r²SCAN predicts that Na$_4$Nd$_3$TmS$_8$ (R-3m) has a ΔE$_f$ of -2.1 eV/atom.